DFT results

* S substituting for Si at the (110) twin boundary in MnP-type NiSi, 1.47 solute atoms per nm²: LAK + Landauer transport (remark: the same calculation in r2SCAN missed its lab check on pure metals' clean boundaries; may not be converged) additional specific resistance due to the solute 0.21 fΩ m², specific resistance (resistance × area) 1.40 fΩ m², mean electron reflectivity 45.6 %, Landauer G/A 0.3257 ×10¹⁵ S/m²
* surface reaction CH2CHCH_ads → CH2CHC_ads + H_ads on single-crystal Ru(0001): rev-vdW-DF2 transition-state C–H bond length for the bond being broken 1.57 Å, absolute value of the transition-state imaginary frequency, frozen slab 793 cm⁻¹, net atomic Bader charges summed over the adsorbate in the transition state -0.62 e, ΔZPE‡ (forward) -0.09 eV
* OH-terminated amorphous HfO2 (6.7 OH nm⁻²), C atom (bonded to H, N and C; one of 2 alike) of intact adsorbed pyridine, adsorbate coverage of 0.84 per nm²: r2SCAN ΔSCF on r2SCAN+rVV10 geometries (remark: its lab check passed, but had no case like this; one small patch, and a learned potential made the glass) C 1s core-electron binding energy (CEBE) from the adsorbate-free substrate's vacuum level on a scale anchored to one measured line 290.50 eV
* the reaction Co(CH2CHCH2)* → Co* + CH2CHCH2* on Si-terminated CoSi2(111) precovered with 16.1 Si per nm², 1.12 nm² cell: RPBE//rev-vdW-DF2 (remark: this method puts whole depositions too far uphill) ΔrE for separately adsorbed species 0.47 eV
* SiCl3F(a) → SiCl3(a) + F(a) on the Si-terminated (110) face of Mo3Si: harmonic transition-state theory on r2SCAN+rVV10//rev-vdW-DF2 (remark: the same calculation in rev-vdW-DF2 missed its lab check on barriers; DFT didn't follow the whole path) log10 of the forward rate coefficient in s⁻¹ at 200 °C 7.1, log10 of the forward rate coefficient in s⁻¹ at 300 °C 8.0, log10 of the forward rate coefficient in s⁻¹ at 400 °C 8.6, lg(k_rev/s⁻¹) at 300 °C, site-normalised, unit coverages 2.1, reactive sticking coefficient at 300 °C (log10) -4.6
* the aqueous cleavage of the Si-Sn bond of SiH3-SnH3 (a cluster model of SiGeSn) by HF2⁻, 3 further explicit waters, etchant at 1 mol/L, associative path: ωB97M-V/C-PCM//B3LYP-D4 (remark: this method missed its lab check; the change with temperature is unreliable) per-bond log10 TST rate (rate in s⁻¹) for 1 M etchant at T = 80 °C 3.7
* an isolated pair of neutral Be and Mg atoms, lowest electronic state found, classical scattering by the repulsive part of the potential, by centre-of-mass energy: scalar-relativistic MP2 (remark: not checked against measurements; less sure, as one determinant describes the pair poorly) diffusion cross section at 100 eV 1.47 Å², diffusion cross section at 300 eV 0.702 Å², diffusion cross section at 1000 eV 0.245 Å², diffusion cross section at 3000 eV 0.0763 Å²
* an O vacancy in amorphous InGaZnO4 of low density (4.75 g/cm³), 168-atom sample no. 4: HSE06 (relaxed in HSE06) (remark: a learned potential made the glass; not checked against measurements; corrected for the glass's own relaxation) percolation threshold energy for long-range hopping above the most stable site, charge state +2 1.53 eV